{"compound": "orthorhombic Sb2Se3", "space_group": "Pnma", "system": "W on Sb's site, on the 4c site with 5 Se neighbours at a mean 2.84 Å", "method": "r2SCAN+rVV10", "remark": "the spin is unsure; a lower state may be missing; this charge state isn't settled", "local magnetic moment on the W atom in charge state +2, within its PAW sphere [Bohr magnetons]": 0.78, "local magnetic moment on the W atom in charge state 0, within its PAW sphere [Bohr magnetons]": 2.25}